crystal & space group & method & result \\
\hline
RbLiPa₂S₅ & I4/mcm & r2SCAN & electron density of states mass 10 m_e; effective density of conduction states at 300 K 8.1e+20 per cm³; distance to the next conduction band of its spin 0.00 eV; distance to the conduction bottom of the other spin 0.02 eV; hole mass 5.2 m_e; hole density of states mass 3.1 m_e \\
ZrNb₂ & P6₃/mmc & r2SCAN & mean Bader basin volume (Zr) 17.1 Å³; mean Bader basin volume (Nb) 21.5 Å³ \\
Sc₄GaS₃ & I4/mmm & r2SCAN & field gradient Vzz (Ga) -1.19 ×10²¹ V/m²; field gradient's asymmetry (Ga) 0.00; quadrupole coupling size (Ga) 4.94 MHz; highest NQR line (Ga) 2.47 MHz \\
TlBa2MnCl8 & P-1 & r2SCAN+U+rVV10 & volume 27.8 Å³ per atom \\
Pt₉Ga₂Sb & P4/mmm & r2SCAN & quadrupole coupling size (Sb) 58.7 MHz; highest NQR line (Sb) 17.6 MHz \\
Fr₂SeBr₆ & Fm3̄m & r2SCAN+rVV10 shifted to the HSE06 gap & refractive index at long wavelengths 2.28; electronic permittivity 5.21; refractive index at 589 nm 2.54; Abbe number 4.8; onset of direct absorption at 1 per μm 2.81 eV; calculated onset above band gap 0.26 eV \\
Zr₃Ni₄Al₂ & C2/m & r2SCAN & reflectance (450 nm) 49 %; reflectance (550 nm) 54 %; reflectance (633 nm) 56 %; reflectance (650 nm) 56 % \\
SrCa3Se4 & P4/mmm & r2SCAN+rVV10 & distance to the next valence band 0.00 eV \\